Calculated properties

electron-induced dipolar dissociation of gaseous YOBr into Br⁻ and YO⁺ / B2GP-PLYP-D3(BJ)//ωB97X-D3(BJ) (remark: not checked against measurements) / thermochemical threshold at 0 K: 7.01 eV
the gas-phase dissociative electron attachment e⁻ + RhCp(CO)(SMe2) → Rh(CO)(SMe2)⁻ + Cp / r²SCAN-D4//ωB97X-D3(BJ) (remark: not checked against measurements) / thermochemical threshold at 0 K: 2.26 eV
electron-induced dipolar dissociation of gaseous FeOBr2 into Br⁻ and FeOBr⁺ / r²SCAN-D4//ωB97X-D3(BJ) (remark: not checked against measurements) / thermochemical threshold at 0 K: 8.73 eV
gas-phase dissociative ionization e⁻ + CH2(SiMe3)2 → CH2SiMe3⁺ (rearranged) + SiMe3 + 2 e⁻, parent molecule: bis(trimethylsilyl)methane / B2GP-PLYP-D3(BJ)//ωB97X-D3(BJ) (remark: not checked against measurements) / thermochemical threshold at 0 K: 10.35 eV
the gas-phase dissociative ionization e⁻ + AlMe2(tBu) → AlMe2⁺ + tBu + 2 e⁻ / r²SCAN-D4//ωB97X-D3(BJ) (remark: not checked against measurements) / thermochemical threshold at 0 K: 8.86 eV
gas-phase dissociative electron attachment e⁻ + SiH(NEt2) → SiH⁻ + NEt2 / B2GP-PLYP-D3(BJ)//ωB97X-D3(BJ) (remark: not checked against measurements) / thermochemical threshold at 0 K: 2.89 eV
dissociative ionization of gaseous ZnClI into ZnCl + I⁺ + 2 e⁻ by electron impact / CCSD(T)//ωB97X-D3(BJ) (remark: not checked against measurements) / thermochemical threshold at 0 K: 13.55 eV
F⁻ production by DEA to gas-phase SiHFBrI with SiHBrI as the neutral fragment / CCSD(T)//ωB97X-D3(BJ) (remark: not checked against measurements) / thermochemical threshold at 0 K: 3.09 eV
Cl⁻ production by DEA to gas-phase GeClI3 with GeI3 as the neutral fragment / CCSD(T)//ωB97X-D3(BJ) (remark: not checked against measurements) / thermochemical threshold at 0 K: -0.01 eV
electron-induced dipolar dissociation of gaseous LaOBr into O⁻ and LaBr⁺ / r²SCAN-D4//ωB97X-D3(BJ) (remark: not checked against measurements) / thermochemical threshold at 0 K: 11.90 eV
gas-phase dissociative electron attachment e⁻ + C3F8 → i-C3F7⁻ + F, parent molecule: octafluoropropane / r²SCAN-D4//ωB97X-D3(BJ) (remark: not checked against measurements) / thermochemical threshold at 0 K: 2.48 eV
electron-induced dipolar dissociation of gaseous GeI4 into I⁻ and GeI3⁺ / ωB97M-V//ωB97X-D3(BJ) (remark: not checked against measurements) / thermochemical threshold at 0 K: 6.93 eV
gas-phase ion-pair formation e⁻ + MoMe → Mo⁺ + CH3⁻ + e⁻ / ωB97M-V//ωB97X-D3(BJ) (remark: not checked against measurements) / thermochemical threshold at 0 K: 8.93 eV
dissociative ionization of gaseous Al(O)H into AlH + O⁺ + 2 e⁻ by electron impact / CCSD(T)//ωB97X-D3(BJ) (remark: not checked against measurements) / thermochemical threshold at 0 K: 18.72 eV
the gas-phase dissociative electron attachment e⁻ + Re(OH)2 → Re(OH)⁻ + OH / PBE0-D3(BJ)//ωB97X-D3(BJ) (remark: not checked against measurements; includes a large, rough spin-orbit shift; a ground state's spin is unsure) / thermochemical threshold at 0 K: 3.81 eV
gas-phase electron-impact dissociative ionization e + OsS3 → OsS2⁺ + S + 2e / B2GP-PLYP-D3(BJ)//ωB97X-D3(BJ) (remark: not checked against measurements; spin-contaminated) / thermochemical threshold at 0 K: 13.74 eV
electron-attachment-induced CO loss from gas-phase RuF2(CO)2 giving RuF2(CO)⁻ / CCSD(T)//ωB97X-D3(BJ) (remark: not checked against measurements; a ground state's spin is unsure) / thermochemical threshold at 0 K: -1.61 eV
Sc(OH)2⁺ + OH + 2e⁻ channel in electron ionization of gas-phase Sc(OH)3 / CCSD(T)//ωB97X-D3(BJ) (remark: not checked against measurements) / thermochemical threshold at 0 K: 11.61 eV
gas-phase electron-impact dissociative ionization e + GeH(OH)2 → Ge(OH)2⁺ + H + 2e / B2GP-PLYP-D3(BJ)//ωB97X-D3(BJ) (remark: not checked against measurements) / thermochemical threshold at 0 K: 10.70 eV
electron-induced dipolar dissociation of gaseous InCl2(OH2) into Cl⁻ and InCl(OH2)⁺ / CCSD(T)//ωB97X-D3(BJ) (remark: not checked against measurements) / thermochemical threshold at 0 K: 7.14 eV
gas-phase dissociative ionization e⁻ + GeMe2Br2 → GeMeBr2⁺ + CH3 + 2 e⁻ / ωB97M-V//ωB97X-D3(BJ) (remark: not checked against measurements) / thermochemical threshold at 0 K: 10.77 eV
electron-induced dipolar dissociation of gaseous SnH3Br into H⁻ and SnH2Br⁺ / B2GP-PLYP-D3(BJ)//ωB97X-D3(BJ) (remark: not checked against measurements) / thermochemical threshold at 0 K: 10.22 eV
gas-phase ion-pair formation e⁻ + PCl2(NEt2) → PCl2⁻ + NEt2⁺ (rearranged) + e⁻ / ωB97M-V//ωB97X-D3(BJ) (remark: not checked against measurements) / thermochemical threshold at 0 K: 6.59 eV
the gas-phase dissociative ionization e⁻ + HfCp2Me → HfCpMe + Cp⁺ + 2 e⁻ / ωB97M-V//ωB97X-D3(BJ) (remark: not checked against measurements; spin-contaminated) / thermochemical threshold at 0 K: 12.99 eV
the gas-phase dissociative ionization e⁻ + AlH3(NHMe2) → AlH3 + HNMe2⁺ + 2 e⁻ / r²SCAN-D4//ωB97X-D3(BJ) (remark: not checked against measurements) / thermochemical threshold at 0 K: 9.34 eV
gas-phase dissociative electron attachment e⁻ + AlMe(NH2)2 → AlMe(NH2)⁻ + NH2 / CCSD(T)//ωB97X-D3(BJ) (remark: not checked against measurements) / thermochemical threshold at 0 K: 3.62 eV
gas-phase electron-impact dissociative ionization e + Ir(O)H2 → IrH2⁺ + O + 2e / CCSD(T)//ωB97X-D3(BJ) (remark: not checked against measurements; a large triples correction) / thermochemical threshold at 0 K: 13.29 eV
the gas-phase dissociative electron attachment e⁻ + GeH2(CF3) → GeH2 + CF3⁻ / r²SCAN-D4//ωB97X-D3(BJ) (remark: not checked against measurements) / thermochemical threshold at 0 K: 0.62 eV
electron-attachment-induced CF3 loss from gas-phase Si(CF3)Cl2 giving SiCl2⁻ / PBE0-D3(BJ)//ωB97X-D3(BJ) (remark: not checked against measurements) / thermochemical threshold at 0 K: 0.44 eV
dissociative ionization of gaseous CF3Cl into CF3 + Cl⁺ + 2 e⁻ by electron impact / r²SCAN-D4//ωB97X-D3(BJ) / thermochemical threshold at 0 K: 16.61 eV
the gas-phase dissociative electron attachment e⁻ + SiClBrI → SiClBr + I⁻ / ωB97M-V//ωB97X-D3(BJ) (remark: not checked against measurements) / thermochemical threshold at 0 K: -1.71 eV
gas-phase ion-pair formation e⁻ + Ru(CO)3(PMe3) → Ru(CO)2(PMe3)⁻ + CO⁺ + e⁻ / ωB97M-V//ωB97X-D3(BJ) (remark: not checked against measurements) / thermochemical threshold at 0 K: 15.07 eV